Crystal & Functional & Remark & Adsorption energy from the free atom, once it has entered or rearranged the surface [eV] \\
\hline
single Mo adatom at a close-packed step of Au(100) & r2SCAN+rVV10 & this method missed its lab check on metal adatoms; probably depends on the cell's size; one such structure, met by chance & -4.008 \\
a single Mo adatom on Al(111) with Sn in a quarter of its top layer & r2SCAN+rVV10 & this method missed its lab check on metal adatoms; the added element's arrangement is assumed; one such structure, met by chance & -6.048 \\
single Co adatom on the Co_0.75Sb_0.25 surface alloy on Co(0001) (alloyed in the top layer only) & RPBE & the same calculation in r2SCAN+rVV10 missed its lab check on metal adatoms; the added element's arrangement is assumed; one such structure, met by chance & -4.368 \\
Ta/AlN(101̄0) (single adatom, bare surface) & r2SCAN+rVV10 & this method missed its lab check on metal adatoms; a lower site may have been missed; one such structure, met by chance & -5.094 \\
adsorbed Y monomer on the clean (0001) surface of beta-Si₃N₄ & r2SCAN+rVV10 & this method missed its lab check on metal adatoms; the surface is metastable, as it has a lower form; one such structure, met by chance & -7.860 \\
a single Ru adatom on Ta(110) with Sb in a quarter of its top layer & r2SCAN+rVV10 & this method missed its lab check on metal adatoms; the added element's arrangement is assumed; one such structure, met by chance & -7.107 \\
single W atom adsorbed at the B step edge (triangular microfacet) of Zr(0001) & GGA-PBEsol & the same calculation in r2SCAN+rVV10 missed its lab check on metal adatoms; one such structure, met by chance & -8.444 \\